First-principles data

DFT (r2SCAN) predicts that MgTaRh2 (space group P4/mmm) (remark: doubtful: it relaxed to a cell whose proportions differ from the given one's by over 8%) has a V/N of 15.6 A^3/atom.
DFT (r2SCAN) predicts that Sr2AsBr (space group R-3m) has a computed minimum direct band gap of 1.828 eV.